Simulation summary

- HgPd5P (P4/mmm): r²SCAN field gradient Vzz (P) -0.01 ×10²¹ V/m²